Calculated properties

DFT-PBE gives TaNb$_3$Ru$_4$ (Cmmm) a lowest optical-branch frequency at the BZ center (negative for an imaginary mode) of 37.49 cm^-1.

DFT (LDA) predicts that the (110) surface plane of thortveitite-type Sc$_2$Si$_2$O$_7$ (5.0 Å film) has an E$_{surf}$ of 1.25 J/m^2.

rigid-ion Morse (force field) gives the (010) surface of MgZnO2 (C2/m) (7.5 Å film) an E$_{surf}$ of 1.98 J/m^2.

DFT-PBE predicts that the (010) surface plane of In$_3$Al$_2$As$_4$Sb (Cm) (4.3 Å film) has a valence band maximum below the vacuum level of 5.26 eV.

DFT-PBEsol gives Al substituting for Sn in SnGe6Si (P3m1) (1 in 4) (remark: doubtful) an electronic DOS in a window of about ±0.4 eV centered on the Fermi energy of 0.090 states/eV per atom.

DFT-r2SCAN predicts that TiPt$_2$NiSi$_4$ (Pm) has an electronic DOS in a window of about ±0.4 eV centered on the Fermi energy of 0.470 states/eV per atom.

DFT (LDA) gives Ir3RuSe8 (R-3) (remark: doubtful: it includes the strain energy of another functional's geometry) a mixing energy relative to RuSe$_2$ and IrSe$_2$ in the Pa-3 structure of 1.029 meV/atom.

DFT-PBEsol gives Sr$_3$MgSe$_4$ (Pm-3m) a directionally averaged hole effective mass (harmonic mean) of 0.304 mₑ, an isotropic shear modulus μ (Hill approximation) of 30.00 GPa, a VRH-averaged elastic modulus E of 74.48 GPa, a maximum zone-centre vibrational frequency of the computational cell of 174.7 cm^-1, a VRH Poisson's ratio of 0.241 and a polycrystalline P-wave velocity of 4.430 km/s.

MACE-MPA-0+D3(BJ) (machine-learned potential) gives a neutral vacant O site (site 3 of 3) in SnGe$_2$O$_6$ (C2) (36-atom cell, from the pure elements) an E$_f$ of 3.68 eV.

DFT-PBE predicts that the (111) surface plane of vacancy-ordered double perovskite Cs$_2$SnCl$_6$ (6.2 Å film) has an E$_{surf}$ of 0.06 J/m^2.

WC predicts that the (100) surface plane of orthorhombic BaH$_2$ (6.6 Å film) has a valence band maximum below the vacuum level of 4.67 eV.

DFT-PBE gives InAlSTe (C2) a mean separation ⟨d⟩ between aluminum and its 2 closest neighbors of 2.449 angstrom.

DFT-PBEsol gives Y$_3$ScPt$_4$Bi$_4$ (P-43m) an isotropic shear modulus μ (Hill approximation) of 46.43 GPa, a VRH-averaged elastic modulus E of 120.9 GPa, a maximum zone-centre vibrational frequency of the computational cell of 204.1 cm^-1, a mixing energy relative to YPtBi and ScPtBi in the F-43m structure of 5.785 meV/atom, a VRH Poisson's ratio of 0.302 and a polycrystalline P-wave velocity of 3.833 km/s.

DFT-r2SCAN predicts that CdHgSSe (R3m) has a cell length a of 4.268 angstrom, a cell length c of 20.92 angstrom, a ρ of 6.401 g/cm³, an average nearest-neighbor distance ⟨d$_{NN}$⟩ of 2.592 angstrom and a closest atom–atom distance of 2.568 angstrom.

EAM (force field) predicts that the (0001) surface of Al2Cu (P-3m1) (18.7 Å film) has an E$_{surf}$ of 1.01 J/m^2.

DFT (LDA) predicts that a film with its surfaces parallel to the (110) planes of SnPbS$_2$ (about 12 Å thick ({100} on the underlying cubic axes), with Cd for the outermost Pb) (remark: doubtful) has an electronic DOS in a window of about ±0.2 eV centered on the Fermi energy of 0.097 states/eV per atom.